Computed values

| formula | symmetry | functional | result |
|---|---|---|---|
| HfSnO4 | P2/c | r2SCANh | net magnetic moment 0.00 μB per atom |
| B4Fe2Mn | Immm, no. 71 | r2SCAN | density 6.28 g/cm³; energy above competing phases 31 meV/atom; cohesive energy 5.61 eV/atom; states at Fermi level 0.26 per eV per atom |
| MnMo2O7 | P312, no. 149 | r2SCAN+U | density 3.15 g/cm³; energy above competing phases 54 meV/atom |
| Ba2CuOsO6 | I4/mmm | r2SCANh | theoretical least direct gap 0.75 eV; density 7.85 g/cm³ |